First-principles data

An O atom (bonded to 1 In and 2 Ga; 2.95 Å from the defect) at an O vacancy (charge +2; the missing O was bonded to 2 Ga and 1 Zn; nearest metals Ga at 2.5 Å, Zn at 2.7 Å, Ga at 2.7 Å, Ga at 2.9 Å and Ga at 3.1 Å) in amorphous indium gallium zinc oxide with an atomic ratio of In:Ga:Zn = 1:2:1 was studied in r2SCAN (remark: such values missed their lab check; a learned potential made the glass), where its ¹⁷O C_Q equals 4.62 MHz and its η (EFG) equals 0.78. Within harmonic transition-state theory on rev-vdW-DF2, the loss of one H atom from adsorbed CH3CHCHC to the Rh(100) surface, leaving CH2CHCHC* and H* (remark: this method missed its lab check on barriers) is found to have a log10 of the forward rate coefficient in s⁻¹ at 200 °C of 8.1, a log10 of the forward rate coefficient in s⁻¹ at 300 °C of 8.8, a log10 of the forward rate coefficient in s⁻¹ at 400 °C of 9.3 and a base-10 logarithm of the per-site reverse rate constant in s⁻¹ at 300 °C and unit coverages of 6.5. Al substituting for In in bixbyite In2O3 (+2 charge state, on the S6 indium site) was studied in r²SCAN + T-matrix (remark: not checked against measurements; the defect's scattering is probably a little low; a charged defect's resonance can depend on the cell's size), where its lowest-lying phonon scattering resonance frequency, phase-shift derived, sharp or broad equals 2.2 THz. Cl on O's site in amorphous Ga-Zn oxide (Ga:Zn = 5:1) (charge -1, as a chloride ion, with two electrons trapped near it, with Cl bonded to Ga at 2.36 Å, Ga at 2.45 Å) was studied in r2SCAN (remark: a learned potential made the glass; the ion has left its site, so it's more like an interstitial near a neutral vacancy), where its maximum harmonic wavenumber ν̃_max of the defect atoms, host held fixed equals 264 cm-1 and its net atomic charge of that Cl from Bader analysis equals -0.65 e. interstitially dissolved P in the subsurface region of CoSi2(110) terminated by Co and Si (1.2 phosphorus atoms per nm², in the most stable of the sites lying up to 2.15 Å under the surface) was studied in rev-vdW-DF2, where its largest host-lattice atomic displacement u_max equals 0.37 Å and its elastic strain energy stored in the host lattice equals 1.58 eV. Within PBEsol on r²SCAN geometries, Zn diffusing by the vacancy mechanism in orthorhombic TiSi [Pnma] (Si-site substitution plus Si vacancy, b < c < a cell convention, element-rich limits at the elemental phases or spontaneous vacancy onset, ignoring other compounds) (remark: the same calculation in r2SCAN missed its lab check; diffusion in real samples may be far faster) is found to have an activation energy for diffusion including vacancy formation in the titanium-rich limit of 4.25 eV and an activation energy for diffusion including vacancy formation in the silicon-rich limit of 5.96 eV. the gas-phase dissociation LaCp2H → LaCp2 + H was studied in r²SCAN-D4//ωB97X-D3(BJ) (remark: not checked against measurements), where its BDE at 0 K equals 2.76 eV. The band of the Hf-O stretch of OH bonded to Hf (mixed with the bend of OH bonded to Hf; the lower in wavenumber of 2 such; 2 modes per cell) at the reacting site before the step Hf-O-H* + ZrCl4 → Hf-O-ZrCl3* + HCl (earlier: HfCl4 binds at O-H and loses Cl as HCl, then H2O replaces the grafted group's Cl with OH, releasing HCl (three times)) on α-cristobalite SiO2(101) with 4.9 single silanols per nm² (1.6 nm² cell) was studied in PBEsol (remark: not checked against measurements; rough, from few k-points), where its per-cell infrared absorption intensity summed over x and y in the surface plane equals 440 km/mol. Within r²SCAN+rVV10, the reaction Si-O + HCl → Si-Cl + H-O of one molecule with one Si-O bond in B-doped silica glass with B/Si = 4/15 (simulated as Si30B8O72) (at one typical 1.61 Å bond of the attacked SiO4 unit, leaving O shared by 2 Si with a bond angle of 144°, transition-state values) (remark: the glass is a bond-switching model) is found to have a distance between the attacked Si and the leaving O of 1.95 Å, a Si–Cl distance (attacked atom to the molecule's Cl) of 2.24 Å, a distance between the Cl of the molecule and the transferred H of 2.41 Å and a separation between the departing oxygen and the hydrogen being transferred of 0.98 Å. gaseous Si(CH2Ph)Cl3 (name: (benzyl)trichlorosilane) was studied in binary-encounter-Bethe (BEB) theory on Hartree-Fock orbitals with an ωB97M-V threshold (remark: this method missed its lab check), where its peak electron-impact total ionization cross section (TICS) equals 25.8 Å². An O atom (bonded to 2 Ga and 1 Zn at 1.85 to 1.90 Å) in amorphous oxide of Ga and Zn in the atomic ratio 1:2 (quenched sample no. 4, free of defects) was studied in LAK on r²SCAN geometries (remark: such values missed their lab check; a learned potential made the glass), where its ¹⁷O C_Q equals 5.40 MHz. Within optB88-vdW//rev-vdW-DF2, N2H4* → 2 NH2* on I-precovered Mo(110) (6.2 I/nm²) (1.12 nm² surface supercell) (remark: the same calculation in rev-vdW-DF2 missed its lab check on clean surfaces' barriers; any barrier to entering the layer is left out; only an estimate, as no saddle converged) is found to have an ETS relative to the gas-phase reactant of -0.48 eV. Within HSE06 on r²SCAN geometries, an O atom (of a hydroxyl; neighbours Ga at 1.85 Å (which has 4 O), Ga at 1.87 Å (5 O); H at 1.062 Å; 1.06 Å from the defect) at interstitial H (charge -1; as a hydroxyl; nearest metals Ga at 2.3 Å, Ga at 2.5 Å, Ga at 2.5 Å, Ga at 2.9 Å and In at 3.3 Å) in amorphous In-Ga-Zn oxide (In:Ga:Zn = 1:4:1) (remark: such values missed their lab check; a learned potential made the glass; metals trap two of the electrons, and in HSE06 such forms are almost never as stable as charge +1; includes a lasting rearrangement of the glass) is found to have a ¹⁷O C_Q of 5.33 MHz and a η (EFG) of 0.10. An O atom (neighbours Ga at 1.85 Å (which has 4 O), Ga at 1.93 Å (5 O), Ga at 1.99 Å (4 O); 2.76 Å from the defect) at an O vacancy holding one H (charge 0; as H on metal; the missing O was bonded to 3 Ga; nearest metals Ga at 1.8 Å, Ga at 2.1 Å, Ga at 2.1 Å, In at 3.2 Å and Ga at 3.4 Å) in amorphous oxide of In and Ga in the atomic ratio 1:5 was studied in LAK on r²SCAN geometries (remark: a learned potential made the glass; it may ionize in a larger cell; this form is never the stable one in HSE06), where its site-projected s spin magnetisation (PAW sphere) equals 0.008 electrons and its p contribution to the atom's net spin in its projector augmented-wave (PAW) sphere equals 0.029 electrons. Within DD-PBE0 on HSE06 geometries, C on As's site next to Ga on As's site in zinc-blende GaAs [F-43m] (charge 0, spin 1/2, about Cs symmetry, nucleus: Ga with 4 As at 2.45 to 2.46 Å, 6.17 Å from the atom with the most spin, mean of 2 alike) (remark: probably depends on the cell's size) is found to have a site spin magnetisation (Voronoi-cell integration) of 0.017 electrons. wurtzite AlN with Mg on 6.25% of the cation sites and compensating vacancies on 2.08% of the N sites (stress-free, one quasi-random Al45Mg3N47 cell, uniform polarization reversal through the layered hexagonal structure) was studied in PBEsol (remark: not checked against measurements), where its polarization reversal barrier equals 142.6 meV per formula unit and its energy of the polarization-reversed state with respect to the starting state, for a fixed dopant arrangement equals 2.5 meV per formula unit. Within HSE06, substitutional Mn in cubic C [Fd-3m] (total magnetic moment 1 μB for q = 0 and 0 μB for q = -1) is found to have a mass-weighted atomic displacement between the relaxed 0 and -1 charge states of 0.17 amu^½ Å and a largest shift in atomic position between the relaxed 0 and -1 charge states of 0.01 Å. Si-substituted GaSb (F-43m, Sb-site dopant fraction 6.25%, dopant concentration 1.1×10²¹ cm⁻³) (without spin-orbit coupling, r2SCAN+rVV10 cell size and shape kept as before doping, periodically spaced neutral dopants) was studied in HSE06 on r²SCAN geometries (remark: not checked against measurements), where its Fermi level depth below the valence band maximum (undoped host, rigid-band approximation, same hole concentration) equals 0.386 eV and its rigid-band DOS at EF of the host at the same p-type carrier concentration equals 4.7e+21 per eV per cm³. Within HSE06-D3(BJ)//r²SCAN+rVV10, the etch step (*C)3Si• + PF5(g) → (*C)3SiF + PF4(g) (the dangling bond taking F from PF5) on H-terminated 4H-SiC(0001) (one H per surface Si atom) (0.98 nm² supercell) (remark: not checked against measurements; on the hexagonally stacked one of this polytype's two terraces) is found to have an initial-state adsorption energy Ead (negative for binding) of -0.26 eV, an energy of the separated products relative to the separated reactants of -1.05 eV, a reaction energy before product desorption (relative to isolated reactants) of -1.33 eV and an energy required to desorb the volatile reaction product of 0.28 eV. Within r²SCAN+rVV10//rev-vdW-DF2, an adlayer of CN on the Al termination of Ni2Al3(10-11) (1.21 nm² surface supercell) (remark: not checked against measurements; the surface itself rearranges; may be far too high, as forms that rebuild the surface were set aside) is found to have an average formation energy ΔE_form per adsorbed species at 10.8 adsorbates/nm², with gaseous CH4, NH3 and H2 as references of 2.86 eV. Within r²SCAN+rVV10, HfO2, tetragonal, S.G. P42/nmc, N on 3.12% of anion sites, compensating O vacancies on 1.56% of O sites (epitaxially constrained to the polar phase's -2% biaxially strained (001) plane, in its own most stable orientation, Hf32O61N2 cell) (remark: the tetragonal cell is distorted, and is tetragonal only on average) is found to have an effective coordination number of Hf of 6.6, a mean bond distance of Hf to its bonded neighbours of 2.125 Å, an effective coordination number of O of 3.4, a mean bond distance of O to its bonded neighbours of 2.127 Å, an effective coordination number of N of 3.9 and a mean bond distance of N to its bonded neighbours of 2.143 Å. a single Ir adatom on Ir(110)-(1×2), with missing rows was studied in transition-state theory on r²SCAN+rVV10 (remark: this method missed its lab check on barriers; the prefactor is assumed, and may be tenfold off), where its Γ_hop per path in the second easiest direction at 25 °C equals 2.9e-14 s⁻¹, its Γ_hop per path in the second easiest direction at 100 °C equals 4.2e-09 s⁻¹, its Γ_hop per path in the second easiest direction at 250 °C equals 0.0031 s⁻¹ and its Γ_hop per path in the second easiest direction at 400 °C equals 5.7 s⁻¹. Within r²SCAN+rVV10, the reaction S-S + CH3OH → S-OCH3 + H-S of one molecule with one S-S bond in amorphous-phase GeS2 (at one 2.06 Å bond picked for a low transition state, with the attacked S bonded to 1 S and 1 Ge, and the leaving S to 1 S and 1 Ge at an angle of 100° to the bond, before the molecule comes) (remark: a learned potential made the glass) is found to have a Bader effective charge of the S being attacked of -0.32 e and a leaving S Bader charge of -0.31 e. Within r²SCAN+rVV10, Ca-Ti co-doped h-BN-like Al0.67Sc0.33N (8.33% Ca, 8.33% Ti of cation sites), constrained to be planar (zero external stress, random alloy modelled by one Al24Sc16Ti4Ca4N48 SQS) is found to have a crystal volume per cation-sublattice site of 23.13 Å3 and a c/a ratio of 1.245.